crystal  system  functional  remark  result
clean Si0.5Ge0.5(100)-p(2×2) with asymmetric dimers after uptake of 3.3 H/nm²  1.23 nm² slab cell  r2SCAN+rVV10  one random arrangement of the alloy; this method missed its lab check on level shifts  highest occupied state of the slab's upper half relative to the vacuum level -5.14 eV; LUMO energy of the top half of the slab with respect to the vacuum level -4.41 eV
the reactant complex of the gas-phase ligand exchange PtCl2(CO)2 + In(CH3)3 → Pt(CH3)Cl(CO)2 + In(CH3)2Cl  singlet  ωB97X-D3(BJ)  -  molar entropy at 298 K and 1 bar referenced to the isolated reactants -178.2 J/(mol K); q_Hirshfeld (first reactant fragment) 0.25 e
(0001)-oriented β-Si3N4 capped with F and NH at respective areal densities of 6.0 and 6.0 per nm²  etch step H(g) → H (on the site's own Si), with the surface's N-Si parted (the first reaction of H• near the Si-N back bond (to *NH) of (*N)2(*NH)SiF), A_cell = 1.50 nm²  transition-state theory on HSE06-D3(BJ)//r2SCAN+rVV10  this method missed its lab check on barriers; a lower path may exist; another bond may react more easily; semilocal DFT tends to lower or remove radicals' barriers; the saddle may be that of another motion  log₁₀ of the barrier-crossing rate (s⁻¹ per free site) from the gas phase at 25 °C and 1 Torr -25.7; log₁₀ of the barrier-crossing rate (s⁻¹ per free site) from the gas phase at 250 °C and 1 Torr -12.7; log₁₀ of the barrier-crossing rate (s⁻¹ per free site) from the gas phase at 600 °C and 1 Torr -5.9
bare monoclinic HfO2(001)  surface Hf atom (bonded to 6 O, and to Cl of the adsorbate; 1.2 Å below the adsorbate-free surface's top heavy atom) beside reacted SiCl4 (split into Cl3Si (on Hf and O) and Cl (on Hf)), coverage 0.95 per nm²  PBEsol ΔSCF on r2SCAN+rVV10 geometries  its lab check passed, but had no case like this; the surface is metastable, as it has a lower form; includes a rearrangement of the slab; its calibration, in a metal, may not carry over; other products may be lower; less sure for a transition metal in a compound  Hf 4f7/2 binding energy (referenced to the vacuum level of the adsorbate-free surface, calibrated to one measured line) 22.15 eV